First-principles data

Task: estimate the SevenNet-0 (machine-learned potential) result for a v_Ge⁰ center (next to 3 Ge and 1 Sn) in monoclinic Sn2Ge3 [#8] (Sn-rich limit, 30-atom supercell) (remark: doubtful: a label or description may not fit the structure that was computed).
Answer: ΔE_f 0.48 eV

Task: estimate the r2SCAN+rVV10 result for a v_Au⁰ center in cubic ZrCo4Au [#216] (vs. pure elements, 24 atoms/cell).
Answer: ΔE_f 2.49 eV

Task: estimate the r2SCAN+rVV10 result for a Pd_Ni⁰ center (site 1 of 3) in tetragonal Hf2PdNi3Al2 [#115] (vs. pure elements, 32 atoms/cell).
Answer: ΔE_f -0.18 eV

Task: estimate the HSE06 result for a Li_i⁰ center in tetragonal Sc2FeS4 [#141] (vs. pure elements, 28 atoms/cell) (remark: doubtful: it includes the strain energy of another functional's geometry).
Answer: ΔE_f -0.75 eV